Calculated properties

the gas-phase reaction Ti(OiPr)4 + H2O → Ti(OH)(OiPr)3 + iPrOH by ωB97M-V//PBE0-D3(BJ) (remark: not checked against measurements) -> reaction enthalpy at 298 K 15.0 kJ/mol, Gibbs energy of reaction at 298 K and 1 bar 3 kJ/mol, Gibbs energy of reaction at 500 K and 1 bar -8 kJ/mol, Gibbs energy of reaction at 700 K and 1 bar -20 kJ/mol
gas-phase reaction Al(dmap)(CH3)2 → Al(CH3N(CH3)CHCH(CH3)O)(CH3) + CH4, dmap: 1-dimethylamino-2-propoxide by RPBE//PBE0-D3(BJ) (remark: not checked against measurements) -> reaction enthalpy at 298 K 117.8 kJ/mol
gas-phase reaction CH3CH(CH3)NCH2 → CH3CHCH3 + CH2N by rev-vdW-DF2//PBE0-D3(BJ) (remark: not checked against measurements) -> reaction enthalpy at 298 K 299.3 kJ/mol
gas-phase reaction SnH3(NMe2) → SnH2 + HNMe2 by CCSD(T)//PBE0-D3(BJ) (remark: not checked against measurements) -> reaction enthalpy at 298 K 64.0 kJ/mol
gas-phase ligand exchange Cu(hfac)(vtms) + AlH3 → CuH(vtms) + AlH2(hfac), hfac: hexafluoroacetylacetonate, vtms: vinyltrimethylsilane, SiC5H12 by PW6B95-D3(BJ)//ωB97X-D3(BJ) (remark: not checked against measurements) -> reaction enthalpy at 298 K -67.8 kJ/mol
the gas-phase reaction BCl2(OiPr) → BHCl2 + Me2CO by ωB97M(2)//PBE0-D3(BJ) (remark: not checked against measurements) -> reaction enthalpy at 298 K 188.6 kJ/mol
gas-phase reaction SiH3(NH2) → SiH2 + NH3 by r2SCAN-D4//PBE0-D3(BJ) (remark: not checked against measurements) -> reaction enthalpy at 298 K 286.6 kJ/mol
gas-phase reaction Mn(Me-amd)2 + H2O → Mn(OH)(Me-amd) + HMe-amd, Me-amd: N,N'-dimethylacetamidinato by r2SCAN-D4//PBE0-D3(BJ) (remark: not checked against measurements) -> reaction enthalpy at 298 K 38.1 kJ/mol
gas-phase ligand exchange SiH3N(CH3)2 + AlI3 → SiH3I + Al(N(CH3)2)I2 by CCSD(T)//ωB97X-D3(BJ) (remark: not checked against measurements) -> reaction enthalpy at 298 K 11.8 kJ/mol
gas-phase reaction Pd(acac)2 + NH3 → Pd(NH2)(acac) + Hacac, acac: acetylacetonato by PBE0-D3(BJ) (remark: not checked against measurements) -> reaction enthalpy at 298 K 160.7 kJ/mol, reaction entropy at 298 K and 1 bar 70 J/(mol K)
gas-phase oxidative-addition pathway from PtCl2(CO)2 + CH4 to PtH(CH3)Cl2(CO)2 by ωB97M-V//ωB97X-D3(BJ) (remark: this method missed its lab check on transition metals' reaction enthalpies) -> reaction enthalpy at 298 K 135.1 kJ/mol, Gibbs energy of reaction at 100 °C and 1 bar 179.2 kJ/mol, Gibbs energy of reaction at 200 °C and 1 bar 191.6 kJ/mol, Gibbs energy of reaction at 300 °C and 1 bar 203.9 kJ/mol, Gibbs energy of reaction at 400 °C and 1 bar 216.0 kJ/mol
gas-phase reaction Al(CH3)2I → Al(CH2)I + CH4 by ωB97M-V//PBE0-D3(BJ) (remark: not checked against measurements) -> reaction enthalpy at 298 K 288.9 kJ/mol
the gas-phase reaction Ti(vinyl)(NMe2)3 → TiH(NMe2)3 + C2H2 by CCSD(T)//PBE0-D3(BJ) (remark: not checked against measurements) -> reaction enthalpy at 298 K 177.8 kJ/mol
the gas-phase insertion SiH2Cl2 + SiF2 → SiH2ClSiClF2 by ωB97M-V//ωB97X-D3(BJ) -> reaction enthalpy at 298 K -112.4 kJ/mol, Gibbs energy of reaction at 100 °C and 1 bar -54.3 kJ/mol, Gibbs energy of reaction at 200 °C and 1 bar -38.1 kJ/mol, Gibbs energy of reaction at 300 °C and 1 bar -22.1 kJ/mol, Gibbs energy of reaction at 400 °C and 1 bar -6.1 kJ/mol
the gas-phase abstraction TiF4 + SiCl3 → TiF3 + SiCl3F by r2SCAN-D4//ωB97X-D3(BJ) (remark: the same calculation in ωB97M-V missed its lab check on transition metals' reaction enthalpies) -> reaction enthalpy at 298 K -47.8 kJ/mol
gas-phase addition of HI to MoOCl4 to form Mo(OH)Cl4I by ωB97M-V//ωB97X-D3(BJ) (remark: not checked against measurements) -> reaction enthalpy at 298 K 91.7 kJ/mol, Gibbs energy of reaction at 100 °C and 1 bar 142.7 kJ/mol, Gibbs energy of reaction at 200 °C and 1 bar 156.8 kJ/mol, Gibbs energy of reaction at 300 °C and 1 bar 170.9 kJ/mol, Gibbs energy of reaction at 400 °C and 1 bar 184.9 kJ/mol
gas-phase reaction SiH3(NHMe) → SiH2 + MeNH2 by ωB97M(2)//PBE0-D3(BJ) (remark: not checked against measurements) -> reaction enthalpy at 298 K 274.3 kJ/mol
gas-phase reaction AsH2(OEt) → AsH + EtOH by r2SCAN-D4//PBE0-D3(BJ) (remark: not checked against measurements) -> reaction enthalpy at 298 K 137.4 kJ/mol
the gas-phase reaction HF + cyclo[NHSiH2NHSiH2] → NH2SiH2NHSiH2F, second reactant: a molecular model of a silazane ring of two Si; surface modeled: silicon nitride by r2SCAN-D4//ωB97X-D3(BJ) (remark: not checked against measurements; a structure keeps a stray imaginary mode) -> reaction enthalpy at 298 K -184.8 kJ/mol
the gas-phase reaction Al(N(CH3)2)F2 → AlHF2 + CH3NCH2 by RPBE//PBE0-D3(BJ) (remark: not checked against measurements) -> reaction enthalpy at 298 K 138.1 kJ/mol
the gas-phase ligand exchange Pt(acac)2 + Zn(C2H5)2 → Pt(C2H5)(acac) + Zn(C2H5)(acac), acac: acetylacetonate by ωB97M-V//ωB97X-D3(BJ) (remark: not checked against measurements; a species has a lower, rearranged form) -> reaction enthalpy at 298 K -29.0 kJ/mol, Gibbs energy of reaction at 100 °C and 1 bar -36.5 kJ/mol, Gibbs energy of reaction at 200 °C and 1 bar -38.8 kJ/mol, Gibbs energy of reaction at 300 °C and 1 bar -41.2 kJ/mol, Gibbs energy of reaction at 400 °C and 1 bar -43.7 kJ/mol
gas-phase reaction Si2H6 → SiH3SiH2 + H by PBE0-D3(BJ) (remark: not checked against measurements) -> reaction enthalpy at 298 K 353.7 kJ/mol, reaction entropy at 298 K and 1 bar 133 J/(mol K)
gas-phase reaction Al(CH3)3 → Al(CH3)2 + CH3 by PBE0-D3(BJ) (remark: not checked against measurements) -> reaction enthalpy at 298 K 332.1 kJ/mol, reaction entropy at 298 K and 1 bar 144 J/(mol K)
the gas-phase reaction GaH2(OtBu) → GaH + tBuOH by r2SCAN-D4//PBE0-D3(BJ) (remark: not checked against measurements) -> reaction enthalpy at 298 K 144.1 kJ/mol
gas-phase reaction Al(CH3)ClI → AlClI + CH3 by optB88-vdW//PBE0-D3(BJ) (remark: not checked against measurements) -> reaction enthalpy at 298 K 317.3 kJ/mol
the gas-phase reaction MoCl3 → MoCl2 + Cl by r2SCAN+rVV10//PBE0-D3(BJ) -> reaction enthalpy at 298 K 395.8 kJ/mol
gas-phase oxidative-addition pathway from Ru(CO)3 + SiH2Cl2 to RuH(SiHCl2)(CO)3 by ωB97M-V//ωB97X-D3(BJ) (remark: this method missed its lab check on transition metals' reaction enthalpies) -> reaction enthalpy at 298 K -195.3 kJ/mol, Gibbs energy of reaction at 100 °C and 1 bar -127.8 kJ/mol, Gibbs energy of reaction at 200 °C and 1 bar -109.1 kJ/mol, Gibbs energy of reaction at 300 °C and 1 bar -90.5 kJ/mol, Gibbs energy of reaction at 400 °C and 1 bar -72.1 kJ/mol
gas-phase reaction GeH3Et → GeH2 + C2H6 by CCSD(T)//PBE0-D3(BJ) (remark: not checked against measurements) -> reaction enthalpy at 298 K 131.9 kJ/mol
the gas-phase reaction GeBr4 + HF → GeFBr3 + HBr by r2SCAN-D4//PBE0-D3(BJ) -> reaction enthalpy at 298 K 9.6 kJ/mol
gas-phase reaction Ga(NMe2)3 + H2S → Ga(NMe2)2(SH) + HNMe2 by ωB97M(2)//PBE0-D3(BJ) (remark: not checked against measurements) -> reaction enthalpy at 298 K -56.0 kJ/mol
gas-phase reaction AsEt3 → AsHEt2 + C2H4 by ωB97M(2)//PBE0-D3(BJ) (remark: not checked against measurements) -> reaction enthalpy at 298 K 112.7 kJ/mol
the gas-phase reaction In(OiPr)3 → InH(OiPr)2 + Me2CO by CCSD(T)//PBE0-D3(BJ) (remark: not checked against measurements) -> reaction enthalpy at 298 K 77.4 kJ/mol